DFT results

Q: What does transition-state theory on rev-vdW-DF2//r²SCAN+rVV10 give for the reaction SiCl4(g) → SiCl3* + Cl* (dissociative adsorption) at the two atoms of one dimer (bare Ge and bare Ge) on Cl/Ge(001)-(2×1), Cl-covered everywhere but the reaction site (A = 2.56 nm² per surface cell) (remark: r2SCAN+rVV10 missed its lab check on barriers)?
A: The log rate (base 10, s⁻¹ per free site) with the gas at 1 Torr as the initial state, at 300 °C is -2.7, the log rate (base 10, s⁻¹ per free site) with the gas at 1 Torr as the initial state, at 400 °C is -2.1, the log rate (base 10, s⁻¹ per free site) with the gas at 1 Torr as the initial state, at 500 °C is -1.6, the log10 k_ads→TS (k in s⁻¹) at 300 °C is 3.8, the log10 k_ads→TS (k in s⁻¹) at 400 °C is 5.0 and the log10 k_ads→TS (k in s⁻¹) at 500 °C is 5.9.

Q: What does transition-state theory on HSE06-D3(BJ)//r²SCAN+rVV10 with a ωB97M-V cluster correction give for the etch step (*Si)2(*SiI)SiI + NH3(g) → (*Si)2(*SiI)Si(NH2) + HI(g) (NH3 replacing I) on I-terminated Si(100)-(2×1) (one I per dimer atom) (simulation cell of 1.18 nm²) (remark: r2SCAN+rVV10 missed its lab check on barriers; a higher saddle may lie on the way; includes the strain of a crowded layer)?
A: The log10 of the rate of passage through the TS in s⁻¹ per free site from the gas-phase reactant at 1 Torr and 25 °C is -9.6, the log10 of the rate of passage through the TS in s⁻¹ per free site from the gas-phase reactant at 1 Torr and 250 °C is -4.8, the log10 of the rate of passage through the TS in s⁻¹ per free site from the gas-phase reactant at 1 Torr and 600 °C is -2.1 and the log10 of the elementary-step rate constant in s⁻¹ from the adsorbed state at T = 25 °C is -3.2.

Task: estimate the transition-state theory on HSE06-D3(BJ)//r²SCAN+rVV10 with a ωB97M-V cluster correction result for the reaction O-SiH2Me* + NH3 → O-SiHMe(NH2)* + H2 (co-reactant's ligand exchange; following O-H* + SiH3Me → O-SiH2Me* + H2; the grafted Si is bonded to one O of the surface) on OH-terminated α-cristobalite SiO2(101) with 4.9 OH nm⁻² as single silanols (in-plane supercell area of 1.63 nm²) (remark: r2SCAN+rVV10 missed its lab check on barriers; a higher saddle may lie on the way).
Answer: lg(r/s⁻¹) per vacant site for reaction from the gas phase at 100 °C and 1 Torr -10.1, lg(r/s⁻¹) per vacant site for reaction from the gas phase at 200 °C and 1 Torr -7.9, lg(r/s⁻¹) per vacant site for reaction from the gas phase at 300 °C and 1 Torr -6.5, lg(r/s⁻¹) per vacant site for reaction from the gas phase at 400 °C and 1 Torr -5.5, log10 surface reaction rate constant (s⁻¹, from the adsorbed state, 100 °C) -8.3 and log10 surface reaction rate constant (s⁻¹, from the adsorbed state, 200 °C) -4.4